Calculated properties

| Formula | Case | Functional | Remark | Result |
|---|---|---|---|---|
| Gd-doped monoclinic ZrO2 (P21/c) with Gd on 18.8% of cation sites and charge-compensating vacancies on 4.69% of O sites | stress-free, one quasi-random Zr26Gd6O61 cell | r2SCAN+rVV10 | - | mean Bader charge on Gd atoms 2.20 e; mean Bader charge on Zr atoms 2.67 e; mean Bader charge on O atoms -1.35 e |
| an isolated pair of neutral Be and Ru atoms | lowest electronic state found, head-on collision, by centre-of-mass energy | scalar-relativistic Hartree-Fock | not checked against measurements | distance of closest approach at 1000 eV 0.3553 Å; distance of closest approach at 3000 eV 0.2159 Å |
| the reaction BHCl2* → BHCl* + Cl* on Rh(211) | - | RPBE//rev-vdW-DF2 | - | activation barrier relative to the adsorbed reactant 0.17 eV; transition-state level on the energy profile, with the gas-phase reactant as zero -0.93 eV |
| polar orthorhombic ZrO2 (space group 29) with cation-site Sr at 3.12% and compensating O vacancies on 1.56% of the O sublattice | stress-free, one quasi-random Zr31SrO63 cell | HSE06 | - | tr(ε^S)/3 (static, relative) 25.1; clamped static relative permittivity along a (long axis) 21.4; ε_22^S (static) 26.3; ε_cc(0) at fixed strain, c being the polar axis 27.5 |